Simulation summary

We ran r2SCAN + spin-orbit coupling on Rb3SrCd2Br9 (P-3m1) and found that its energy separation of the spin-split valence bands is 0.00 meV, its linear spin-splitting coefficient for holes is 0.00 eV Å, its conduction-band spin splitting is 0.00 meV and its spin-splitting coefficient α for conduction electrons is 0.00 eV Å. We ran r2SCAN on Sr6Ir(CN2)2N3 (P21212) and found that its average volume per atom is 17.6 A^3/atom. When ZrVAt6 (P-31m) is calculated with HSE06, the calculated lowest direct bandgap is 2.01 eV. We ran r2SCAN on YMg5Ir (Cmcm) and found that its σ_abs/V for a small spherical nanoparticle in water at λ = 400–700 nm is 18 μm²/μm³ and its σ_abs/V for a small spherical nanoparticle in water at λ = 700–1350 nm is 3.7 μm²/μm³. We ran r2SCAN on V12IrGe3 (Pmmm) and found that its n(V 3d) per atom summed over filled states is 4.0, its V 3d-band center vs. EF (occupied states) is -1.65 eV, its n(Ir 5d) per atom summed over filled states is 7.8, its Ir 5d-band center vs. EF (occupied states) is -4.08 eV, its n(Ge 4s) per atom summed over filled states is 1.3 and its Ge 4s-band center vs. EF (occupied states) is -9.73 eV. We ran r2SCAN on MgPt3In2 (P2/m) and found that its electronic density of states at the Fermi level N(EF) is 0.27 per eV per atom. We ran r2SCAN+rVV10 on LiPaSnSe4 (Imma) and found that its lithium electric field gradient (Vzz) is 0.036 ×10²¹ V/m², its asymmetry parameter η of the Li EFG tensor is 0.09, its Li quadrupolar coupling constant CQ (absolute value) is 0.034 MHz, its highest nuclear quadrupole resonance frequency of lithium is 0.017 MHz, its tin electric field gradient (Vzz) is 2.94 ×10²¹ V/m² and its asymmetry parameter η of the Sn EFG tensor is 0.16. When CsLiTl2Br8 (R32) is calculated with r2SCAN+rVV10, the electron mass m* in the basal (ab) plane is 0.51 m_0 and the electron effective mass me* along the c direction is 1.0 m_0. We ran r2SCAN on Nb4SiSe8 (R3m) and found that its shear modulus G is 40.3 GPa, its elastic modulus is 101 GPa, its transverse contraction ratio is 0.26, its ρ is 5.97 g/cc, its bulk modulus is 70.0 GPa and its universal anisotropic index is 0.04. We ran r2SCAN on Ti3CoAl3Si2 (P-62m) and found that its σ_abs/V for a small spherical nanoparticle in water at λ = 400–700 nm is 12 μm²/μm³ and its σ_abs/V for a small spherical nanoparticle in water at λ = 700–1350 nm is 4.2 μm²/μm³. We ran r2SCAN on Y4Ag3Zn (Pmm2) and found that its plasma frequency ωp is 2.66 eV, its √⟨v_F²⟩ is 2.63 ×10⁵ m/s, its bulk resistivity × electron mean free path is 20.7 ×10⁻¹⁶ Ω m², its minimum plasma frequency is 2.30 eV, its largest principal value of ωp is 3.16 eV and its resistivity scaling figure of merit ρλ for the best axis is 16.5 ×10⁻¹⁶ Ω m². We ran r2SCAN on ScZrRuRh (F-43m) and found that its Sc 3d PDOS at EF (states/eV/Sc atom) is 0.20, its Zr 4d PDOS at EF (states/eV/Zr atom) is 0.35, its Ru 4d PDOS at EF (states/eV/Ru atom) is 0.27 and its Rh 4d PDOS at EF (states/eV/Rh atom) is 0.30. We ran r2SCAN on LiGe (I41/a) and found that its formation energy per atom is -0.30 eV per atom. We ran r2SCAN shifted to the HSE06 gap on AlOF (Pnma) and found that its index of refraction along a at a wavelength of 589 nm is 1.53, its refractive index along the b axis at 589 nm is 1.53 and its refractive index along the c axis at 589 nm is 1.52. We ran r2SCAN on Zr2Co3Ge (R-3m) and found that its formation energy per atom is -0.35 eV per atom. When NbCu3Zn2 (P4/mmm) is calculated with r2SCAN, the niobium electric field gradient (Vzz) is 3.60 ×10²¹ V/m², the asymmetry parameter η of the Nb EFG tensor is 0.00, the Nb quadrupolar coupling constant CQ (absolute value) is 27.9 MHz, the highest nuclear quadrupole resonance frequency of niobium is 4.64 MHz, the zinc electric field gradient (Vzz) is -0.40 ×10²¹ V/m² and the asymmetry parameter η of the Zn EFG tensor is 0.00.